DFT results

Crystal; Space group; Case; Method; Remark; Smallest-magnitude principal value of the ²⁵Mg hyperfine tensor [MHz]; ²⁵Mg A-tensor eigenvalue ranked second by absolute value [MHz]; ²⁵Mg principal hyperfine coupling constant of largest magnitude [MHz]
MgO; Fm-3m; Na_Mg–Na_Mg, charge -1, spin 1/2, about C2v symmetry, nucleus: Mg with 6 O at 2.07 to 2.19 Å, 4.49 Å from the atom with the most spin, mean of 2 alike; DFT-HSE06; "HSE06, which gave the structure, may spread the hole too far; the isotropic part lacks core polarization"; 0.60; 1.21; 1.21